Ca3Rh4Ge13 (Pm-3n): theory against experiment

### Band gap
| source | value | notes |
|---|---|---|
| r²SCAN | 0.00 eV | calculated |
| measured | 0 eV | Pr3Rh2Sn13 type, cP40, a metal, no gap |